First-principles data

anatase TiO$_2$ (101) (bulk I41/amd, free-standing slab, 6 cation layers) (2×1 cell, bare, doped with 1 Sr for Ti and 1 O vacancy per 39 Å² cell, dopants in the second cation layer) was studied in r2SCAN+rVV10 (remark: not checked against measurements), where its solution energy (taking up rock-salt SrO and giving off rutile TiO2) equals 0.903 eV per Sr and its dopant-induced shift in the vacuum-level step ΔE$_{vac}$ (dopant side minus far side) equals 0.28 eV.